Simulation summary

4H-SiC in P63mc, Ag_C, 4H phase, defect on the C h site, charge state +3, without free-carrier scattering, orientationally averaged by HSE06 (partly with r2SCAN force constants) + T-matrix and Boltzmann transport (remark: the same calculation in r2SCAN missed its lab check on dopants that give free carriers; the defect's scattering is probably a little low; rough, as it's largely extrapolated to long waves; from a small supercell, whose images affect the defect strongly) -> κ_lat(300 K) at a defect concentration of 1×10²¹ cm⁻³ 32.2 W/(m·K)
GaN, Fe_Ga, charge q = 0, 2S = 5, n_def = 1×10²⁰ cm⁻³, direction-averaged by r2SCAN + T-matrix and Boltzmann transport (remark: this method missed its lab check; leaves out scattering by the defect's spin or reorientation) -> kL (T = 300 K, boundary scattering length 20 nm) 20.7 W/(m·K), kL (T = 300 K, boundary scattering length 100 nm) 57.6 W/(m·K), kL (T = 300 K, boundary scattering length 1000 nm) 132 W/(m·K)
zinc-blende GaP in F-43m, interstitial H, charge -1, no free-carrier scattering by HSE06 (partly with r2SCAN force constants) + T-matrix and Boltzmann transport (remark: the same calculation in r2SCAN missed its lab check on dopants that give free carriers; the defect's scattering is probably a little low; may not be converged in the phonon mesh) -> 300 K lattice thermal conductivity at a defect density of 1E17 cm-3 112 W/(m·K), phonon thermal conductivity at 300 K and a defect density of 1 × 10¹⁸ cm⁻³ 103 W/(m·K), κph (T = 300 K, n_def = 1 × 10¹⁹ cm⁻³) 76.6 W/(m·K), lattice contribution to the thermal conductivity at 300 K with 1 × 10²⁰ defects per cm³ 41.9 W/(m·K), κ_lat(300 K) at a defect concentration of 1×10²¹ cm⁻³ 19.2 W/(m·K)
zinc-blende AlAs in F-43m, Ru on Al's site, charge +1, no free-carrier scattering, 1e20 defects/cm³ by HSE06 (partly with r2SCAN force constants) + T-matrix and Boltzmann transport (remark: the same calculation in r2SCAN missed its lab check on dopants that give free carriers) -> LTC at 300 K with the defect modelled solely by its mass difference ΔM 46.9 W/(m·K)